Computed values

According to r2SCAN meta-GGA, rhombohedral GaPdMgSr (R3m) has a reflectance at a wavelength of 450 nm of 47 %, a reflectance at a wavelength of 550 nm of 60 %, a reflectance at a wavelength of 633 nm of 60 % and a reflectance at a wavelength of 650 nm of 61 %. According to r2SCAN meta-GGA, orthorhombic PdY2S (Cmcm) has a reflectance at a wavelength of 450 nm of 28 %, a reflectance at a wavelength of 550 nm of 46 %, a reflectance at a wavelength of 633 nm of 47 % and a reflectance at a wavelength of 650 nm of 47 %. According to r2SCAN meta-GGA, hexagonal SnInZr4N2 (P-6m2) has a reflectance at a wavelength of 450 nm of 55 %, a reflectance at a wavelength of 550 nm of 53 %, a reflectance at a wavelength of 633 nm of 53 % and a reflectance at a wavelength of 650 nm of 53 %. At the r2SCAN meta-GGA level, tetragonal Pt2BaSi4 (I4/mmm) shows a reflectance at a wavelength of 450 nm of 50 %, a reflectance at a wavelength of 550 nm of 61 %, a reflectance at a wavelength of 633 nm of 62 % and a reflectance at a wavelength of 650 nm of 62 %. According to r2SCAN meta-GGA, TaNb14Ir (Cmmm) has a reflectance at a wavelength of 450 nm of 57 %, a reflectance at a wavelength of 550 nm of 60 %, a reflectance at a wavelength of 633 nm of 63 % and a reflectance at a wavelength of 650 nm of 64 %. At the r2SCAN meta-GGA level, monoclinic RuSc3C4 (C2/m) shows a reflectance at a wavelength of 450 nm of 43 %, a reflectance at a wavelength of 550 nm of 45 %, a reflectance at a wavelength of 633 nm of 44 % and a reflectance at a wavelength of 650 nm of 44 %. At the r2SCAN meta-GGA level, orthorhombic Fe3W (Immm) shows a reflectance at a wavelength of 450 nm of 55 %, a reflectance at a wavelength of 550 nm of 57 %, a reflectance at a wavelength of 633 nm of 57 % and a reflectance at a wavelength of 650 nm of 58 %. According to r2SCAN meta-GGA, tetragonal PtPd12Mg3 (P4/mmm) has a reflectance at a wavelength of 450 nm of 60 %, a reflectance at a wavelength of 550 nm of 62 %, a reflectance at a wavelength of 633 nm of 68 % and a reflectance at a wavelength of 650 nm of 70 %.